According to r2SCAN meta-GGA, rutile SnO2 (P4_2/mnm) ((110) in-plane biaxial strain of -2%) (remark: without LO-TO splitting) has a highest phonon wavenumber at q = 0 (without LO–TO splitting) of 811 cm^-1. Experimentally, unstrained SnO2 (rutile, P42/mnm) has a highest zone-centre phonon of 782 cm⁻¹ (single crystal, B2g, Raman active).

At the PET-OMAD-S+D3(BJ) (machine-learned potential) level, ordered AlTe0.5Se0.5 (R3m) (cell parameters taken from Ga2TeSe) (remark: without LO-TO splitting) shows a highest phonon wavenumber at q = 0 (without LO–TO splitting) of 450 cm^-1.